DFT results

wurtzite InN (#186)
functional: PBEsol0
calculated direct band gap: 1.140 eV
measured: band gap = 0.7 eV (wurtzite, 298 K, approximate)